Crystal; Theory; Work of separation [J/m²]; Shortest distance across [Å]; Interface dipole [eV]
P3221 SiO2(01-11) on P42/mnm MnF2(100); r2SCAN+rVV10; 0.595; 1.63; -0.554